Formula & Space group & System & Functional & Mean radial displacement of the defect's first coordination shell (positive outward) [angstrom] & Largest host-atom relaxation distance [angstrom] \\
\hline
1T-platinum(IV) selenide & - & neutral vacant Se site, 27-atom supercell & PBE+D3(BJ) & 0.016 & 0.101 \\
SnGe$_{5}$N$_{8}$ & #216 & neutral vacant Ge site (6-fold site), 28-atom supercell & DFT (PBE) & 0.151 & 0.182 \\
MgTe (magnesium telluride) & #181 & neutral vacant Mg site, 24-atom supercell & r2SCAN meta-GGA & 0.031 & 0.090 \\
HfZrC2 & R-3m & neutral Zr vacancy, 28-atom cell & DFT (PBEsol) & 0.104 & 0.104 \\